Simulation summary

We ran rev-vdW-DF2 on Nb(110) with subsurface interstitial S (1.6 S atoms/nm², most stable site up to 2.15 Å deep) (remark: a host atom moved far off its site) and found that its z(S) − z(top atoms of clean surface) is -0.42 Å, its shortest d(S–Nb) is 2.31 Å and its atoms-in-molecules (AIM) charge of sulfur is -1.36 e.
We ran rev-vdW-DF2 on atomic S on the TiN(100) surface (1.4 S atoms/nm², most stable site) and found that its z(S) − z(top atoms of clean surface) is 2.55 Å, its shortest d(S–Ti) is 2.14 Å and its atoms-in-molecules (AIM) charge of sulfur is -0.79 e.